DFT results

Crystal & Symmetry & Functional & Gain of a non-collinear order over the lowest collinear one [meV per magnetic atom] & Gain of a non-collinear order with the crystal held [meV per magnetic atom] & Gain of the lowest order found, collinear or not, over the try's own [meV per magnetic atom] & Angle between the nearest spins that lie on no one line [°] & Net moment per magnetic atom with spins free to turn [μB] & Magnetisation with spins free to turn [T] \\
\hline
ThMn2GaGe & P4/nmm & DFT-LDA & 9.4 & 14.1 & 9.4 & 117 & 0.00 & 0.00 \\